DFT results

compound	system	method	remark	Arrhenius activation energy of desorption of the gaseous product (250 °C) [eV]	log10 of the rate constant of desorption of the gaseous product in s⁻¹ (250 °C)
methylated amorphous SiO2 as a model for SiOCH, with 2.8 Si–CH3 nm⁻² and 1.4 OH nm⁻²	reaction O-H* + TiBr4 → O-TiBr3* + HBr, at a gas pressure of 10 Pa, in a 1.45 nm² simulation cell	transition-state theory on ωB97M-V//r²SCAN+rVV10	not checked against measurements; one patch of a glass that a learned potential made; the slab may have a lower form	0.24	11.6
amorphous Al2O3 film surface with an areal OH density of 7.2/nm²	reaction OH* + Hthd → thd* + H2O (Hthd = 2,2,6,6-tetramethyl-3,5-heptanedione (enol)), at a gas pressure of 10 Pa, in a 2.22 nm² simulation cell	transition-state theory on optB88-vdW//r²SCAN+rVV10	not checked against measurements; one patch of a glass that a learned potential made; the slab has a lower form	0.62	10.9